Computed values

Task: estimate the r²SCAN result for a neutral Se-on-Te antisite (site 5 of 5) in a sheet of In2Ga4Te5Se (36-atom cell, from the pure elements).
Answer: defect formation enthalpy ΔHf -0.39 eV

Task: estimate the GGA-PBEsol result for Y5NiSe4(100) surface [No. 87] (8.9 Å thick layer).
Answer: E_surf 1.08 J/m2

Task: estimate the r²SCAN+D3(BJ)-ATM result for Y6AsN2S2 [No. 12].
Answer: density of electronic states g(E) within roughly 0.4 eV on either side of the Fermi level 0.365 states/eV per atom

Q: What does GGA-PBEsol give for a Cd atom occupying a Mg lattice site in MgWPt2 [No. 123] (1-in-8 replacement)?
A: The density of electronic states g(E) within roughly 0.4 eV on either side of the Fermi level is 0.497 states/eV per atom.

Q: What does HSE give for NaCuC2(110) surface [No. 123] (7.9 Å thick layer)?
A: The valence band maximum below the vacuum level is 5.95 eV.

Q: What does MGGAC give for LiYPtGe [F-43m]?
A: The theoretical VBM–CBM gap is 0.90 eV.

Task: estimate the HSE12s result for the (100) surface of Mg2ZnO3 [P4/nmm] (9.0 Å film).
Answer: theoretical VBM–CBM gap 2.78 eV

Q: What does vdW-DF2 give for the (101) surface of Y2RuF2 [I4/mmm] (13.5 Å film) (remark: doubtful)?
A: The density of electronic states g(E) within roughly 0.2 eV on either side of the Fermi level is 0.392 states/eV per atom.

Task: estimate the r²SCAN+D3(BJ) result for Y substituting for Zr in ZrRuI6 [P31m] (1 in 6).
Answer: M_tot per cell 1 μB and largest atomic spin magnetic moment 0.229 μB

Task: estimate the HSE12s result for Pd substituting for Al in Pt3Al [I4/mcm] (1 in 8).
Answer: density of electronic states g(E) within roughly 0.4 eV on either side of the Fermi level 0.584 states/eV per atom

Q: What does r²SCAN give for body-centered cubic Sr?
A: The density of electronic states g(E) within roughly 0.2 eV on either side of the Fermi level is 1.563 states/eV per atom and the mean Fermi speed is 2.863 10⁵ m/s.

Task: estimate the PBE0 result for a Eu atom occupying an Y lattice site in BaYF5 [No. 15] (1-in-4 replacement).
Answer: theoretical energy gap between occupied and unoccupied states 6.172 eV, M_tot per cell 6 μB and largest atomic spin magnetic moment 5.943 μB